Formula, Symmetry, System, Theory, Remark, "Change in the relaxed work of separation per B atom (its segregation energy from the crystal to the new surface, negative if it embrittles) [eV]", Relative change in the relaxed work of separation (from the pure crystal's) [%], Relaxed work of separation (both faces together) [J/m²]
Ru, P63/mmc, "cleavage through a sheet of interstitial B in the (0001) plane, 3.95 B per nm² or 1 per 4 primitive cells of the plane, neutral cell, cut between atomic planes 2.13 Å apart", r2SCAN, not checked against measurements, -1.17, -12.9, 5.00
hexagonal aluminium nitride (AlN), No. 186, "cleavage along a (10-10) plane doped with B at Al sites, wurtzite phase, B areal density 1.62 nm⁻², i.e. 1 per 4 in-plane primitive cells, no net charge, cleavage between atomic layers separated by 1.79 Å, mixed Al/N termination on each side", r2SCAN, not checked against measurements; may depend on the slab's thickness, -2.39, -12.8, 4.22
Cu, Fm-3m, "cleavage through a sheet of interstitial B in the (111) plane, 4.52 B per nm² or 1 per 4 primitive cells of the plane, neutral cell, cut between atomic planes 2.06 Å apart", r2SCAN+rVV10 on r2SCAN geometries, not checked against measurements, -0.25, -4.9, 3.54